Calculated properties

RbPb2F5 (I4/mmm) / DFT (LDA) (remark: doubtful: it includes the strain energy of another functional's geometry) / ΔEf: -2.56 eV per atom
Al5Sn2 (C2/m) / DFT-PBEsol / ΔEf: 0.12 eV per atom
C6H22N2O6P2 (P21/c) / optB86b-vdW (remark: doubtful: it includes the strain energy of another functional's geometry) / ΔEf: -0.66 eV per atom
Fe7Co2 (P-3m1) / DFT (LDA) / ΔEf: 0.01 eV per atom